DFT results

Formula, Case, Functional, Remark, Result
Rh(C2H4)2* dissociation into Rh(C2H4)* and C2H4* on Rh(100), -, harmonic transition-state theory on rev-vdW-DF2, this method missed its lab check on barriers, "log10(k1/s⁻¹), forward step, T = 200 °C 10.6; log10(k1/s⁻¹), forward step, T = 300 °C 11.1; log10(k1/s⁻¹), forward step, T = 400 °C 11.4; 300 °C reverse rate constant per site at unit coverages, log10(k/s⁻¹) 10.5"
reaction Ir(MeCp)(cod)* → Ir(cyclo[CCH2CH2CHCHCH2CH2CH])(MeCp)* + H* on Ir(111) precovered with 3.7 N per nm², "1.61 nm² cell, cod: 1,5-cyclooctadiene", harmonic transition-state theory on r²SCAN+rVV10//rev-vdW-DF2, the same calculation in rev-vdW-DF2 missed its lab check on clean surfaces' barriers, "log10(k1/s⁻¹), forward step, T = 200 °C 8.6; log10(k1/s⁻¹), forward step, T = 300 °C 9.4; log10(k1/s⁻¹), forward step, T = 400 °C 10.0"